formula  space group  case  theory  remark  ⁶⁹Ga isotropic hyperfine coupling [MHz]  ⁶⁹Ga anisotropic hyperfine parameter b (A∥ = a + 2b) [MHz]
monoclinic gallium sesquioxide  -  lithium on the gallium site complexed with silicon on the gallium site, charge 0, spin 1/2, on the Ga site with 4 O at a mean 1.84 Å and the Ga site with 4 O at a mean 1.84 Å, about C1 symmetry, nucleus: Ga with 4 O at 1.83 to 1.87 Å, 3.34 Å from the atom with the most spin  r2SCAN on HSE06 geometries  the isotropic part lacks core polarization; in a test radical the isotropic part was over 25% off the all-electron value  -20.6  0.59
wurtzite gallium mononitride  -  beryllium on the gallium site complexed with a nitrogen vacancy defect, charge +1, spin 1/2, about C3v symmetry, nucleus: Ga with 4 N at 1.93 to 1.98 Å, 3.08 Å from the atom with the most spin, mean of 6 alike  PBEsol on HSE06 geometries  this charge is never the stable one; rough, as it's sensitive to the k-mesh; the isotropic part lacks core polarization  32.8  1.50
zincblende gallium monoarsenide  -  antisite arsenic on the gallium sublattice complexed with tin on the gallium site, charge 0, spin 1/2, about Cs symmetry, nucleus: Ga with 4 As at 2.45 to 2.46 Å, 8.1 Å from the atom with the most spin, mean of 2 alike  DD-PBE0 on HSE06 geometries  the isotropic part lacks core polarization  53.2  0.83
zincblende gallium monophosphide  F-43m, cubic  ruthenium on the gallium site, charge -1, spin 1, about C3v symmetry, nucleus: Ga with 4 P at 2.37 to 2.38 Å, 3.73 Å from the atom with the most spin, mean of 3 alike  DD-PBE0 on HSE06 geometries  the ground state is unsure; the isotropic part lacks core polarization  -11.5  -0.65